Compound & System & Functional & Remark & Solute binding energy at the most stable site relative to a substitutional site in bulk Ir, negative if bound [eV] \\
\hline
Ge at the Σ5 (310)[001] symmetric tilt grain boundary in fcc Ir & one solute atom per 0.94 nm² & GGA-PBEsol & the same calculation in r2SCAN missed its lab check & -0.87 \\